Calculated properties

Formula & Symmetry & System & Theory & Calculated widest gap near the Fermi level [eV] & Calculated gap between filled and empty levels [eV] \\
\hline
Cs$_{3}$CdBr$_{5}$ & I4/mcm & neutral vacant Cs site (11-fold site), cell size N$_{atoms}$ = 36 & DFT (r2SCAN) & 3.980 & 0.000 \\
BiSb$_{5}$Se$_{3}$Te$_{6}$ & P3m1 & - & HSE06+D3(BJ) & 0.453 & 0.453 \\